r2SCAN-D4//ωB97X-D3(BJ) gives the gas-phase ligand-exchange reaction TiBr4 + SiH(CH3)3 → TiHBr3 + SiBr(CH3)3 (remark: not checked against measurements) a 298 K activation enthalpy for the singlet channel measured from the separated-reactant asymptote of 93.5 kJ mol⁻¹.